DFT results

Si(001)-2×1 with all other surface sites capped by H, band of the symmetric Sn-H stretch of SnH3 bonded to Ge (one mode per cell) at the reacting site after the step SnH4(g) → SnH3* + H* (at the two atoms of one dimer (bare Ge and bare Ge)), slab model with a cell area of 2.4 nm²
functional: r2SCAN+rVV10
remark: the product may have lower forms
harmonic wavenumber: 1897 1/cm
fundamental frequency in the Morse oscillator model: 1833 1/cm
harmonic wavenumber with deuterium substituted for hydrogen: 1344 1/cm

amorphous SiO₂ with a surface OH density of 4.1 nm⁻², band of the Si-O stretch of OH bonded to Si (the 2nd highest in wavenumber of 3 such; one mode per cell) at the reacting site after the step O-SiHCl2* + H2O → O-SiHCl(OH)* + HCl (earlier: SiHCl3 binds at O-H and loses Cl as HCl), slab model with a cell area of 1.5 nm²
functional: GGA-PBEsol
remark: such values missed their lab check in r2SCAN+rVV10; one small patch, and a learned potential made the glass; the product may have lower forms
harmonic wavenumber: 979 1/cm

ferroelectric orthorhombic HfO₂, Si_Hf–Si_Hf pair, charge 0, C1 symmetry, local vibrational mode: the highest of 2 found about its light atoms, mostly of atoms other than the defect's Si and Si
functional: RPBE at r2SCAN's lattice
remark: its lab check passed, but had no case like this
vibrational wavenumber in the harmonic approximation using a cell with 96 sites: 837 1/cm

β-Si3N4(0001) with 6.0 NH2 and 6.0 NH per nm², band of the antisymmetric Mo-F stretch of F bonded to Mo (mixed with the torsion of NH2 bonded to Si; the lower in wavenumber of 2 such; one mode per cell) at the reacting site after the step N-MoF5* + NH3 → N-MoF4(NH2)* + HF (earlier: MoF6 binds at N-H and loses F as HF; one surface proton had also moved), 1.5 nm² cell
functional: rev-vdW-DF2
remark: such values missed their lab check in r2SCAN+rVV10; the product may have lower forms; less sure, as it couples to atoms that were held
harmonic wavenumber: 461 1/cm